Simulation summary

surface reaction SiHF3_ads → SiF3_ads + H_ads on Ti5Si3(0001), Si/Ti termination / harmonic transition-state theory on rev-vdW-DF2 (remark: this method missed its lab check on barriers; the program warned about an electronic state; the barrier may be too low, as DFT didn't follow the whole path; it probably has a faster way to split) / log10 of the forward rate coefficient in s⁻¹ at 200 °C: 10.5 / log10 of the forward rate coefficient in s⁻¹ at 300 °C: 11.0 / log10 of the forward rate coefficient in s⁻¹ at 400 °C: 11.4 / log10 of the reverse rate constant in s⁻¹ at 300 °C, per site at unit coverages: 1.3 / log10 of the reactive sticking coefficient at 300 °C: 0.0
Ru(0001) with one hcp-bound O atom per four top-layer Ru atoms (2×2 periodicity), O atom (bonded to C, and to Ru of the surface) of intact adsorbed tBuCOOH, coverage 0.99 per nm² / PBEsol ΔSCF on r²SCAN+rVV10 geometries (remark: not checked against measurements) / core-level O 1s binding-energy shift (relative to O bonded to C in gaseous tBuCOOH, after adding the adsorbate-free surface's work function): -0.53 eV
dissociative ionization of gaseous CF2Cl into CFCl + F⁺ + 2 e⁻ by electron impact / CCSD(T)//ωB97X-D3(BJ) (remark: not checked against measurements) / reaction threshold energy from thermochemistry at 0 K: 21.21 eV
beta-Ga2O3 (#12), Pt(Ga) defect, on the Ga site with 6 O neighbours at a mean 2.00 Å, net spin 1 μB at charge 0 and 0 μB at charge -1 / r²SCAN + one-dimensional multiphonon theory with HSE06 coupling (remark: one charge would lose its carrier to a band; such values missed their lab check badly, and real capture can be far faster) / electron-capture cross section of the 0 charge state at 300 K, direct multiphonon process: 1.4e-23 cm²
Si(001)-(2×1):Cl, reaction GeH4(g) + Cl* → GeH3* + HCl(g) (exchange with a surface group; the two bonds swap partners) at a surface Ge atom next to Si, 2.36 nm² cell / r²SCAN+rVV10 / difference in zero-point energy between the transition state and the adsorbed state: -0.06 eV / zero-point energy correction to the transition-state energy relative to the separated reactants: -0.03 eV / ZPE shift of the initial-state adsorption energy (before reaction): 0.03 eV / ΔZPE of reaction (separated reactants → separated products): -0.01 eV
bare CoSi2(111), ending in a Si-Co-Si trilayer, inhibitor layer of butanethiol (bound by BuSH → C4H9S* + H*), 1.10 nm² cell / rev-vdW-DF2//r²SCAN+rVV10 (remark: r2SCAN+rVV10 missed its lab check on layers' densities and losses) / reaction energy per additional molecule on increasing the coverage from 0 to 0.9 nm⁻²: -2.06 eV / reaction energy per additional molecule on increasing the coverage from 0.9 to 1.8 nm⁻²: -2.07 eV / reaction energy per additional molecule on increasing the coverage from 1.8 to 2.7 nm⁻²: -1.90 eV / reaction energy per additional molecule on increasing the coverage from 2.7 to 3.6 nm⁻²: -1.45 eV / reaction energy per additional molecule on increasing the coverage from 3.6 to 4.6 nm⁻²: -1.03 eV
NiSi (MnP-type), (011) twin boundary, Ni on Si site, most stable site, one antisite atom per 0.66 nm² / r2SCAN meta-GGA / nearest-neighbour Ni-Si distance of the antisite atom: 2.35 angstrom / nearest-neighbour Ni-Ni distance of the antisite atom: 2.35 angstrom / Bader charge on the Ni antisite atom: -0.13 e / Ni antisite Hirshfeld magnetic moment: 0.00 Bohr magnetons / V_Voronoi of the Ni antisite atom: 12.6 Å^3
gaseous Ti(NEt2)⁺, triplet, rearranged, cation of: (diethylamido)titanium / r²SCAN-D4//ωB97X-D3(BJ) (remark: the singlet is spin-contaminated, so the true gap is probably about twice this) / Eel(S = 0) − Eel(S = 1): 0.44 eV